r2SCAN molecular dynamics run on rearranged form of amorphous Si3N4 with NH2 and NH, then modified (added HF: 5.2 per nm²), recoil ejection of NH3 from the surface, kick along the outward normal to the group NH3 as a whole, which has no covalent bonds to the surface and whose N lies 2.21 Å below the highest atom, 1.16 nm² cell at 0 K (remark: not checked against measurements; may be off, as the trajectory didn't conserve energy well; a learned potential made the glass) finished: outward kinetic energy left to the NH3 once it has escaped (estimated after a recoil of 0.5899 eV) = 0.04 eV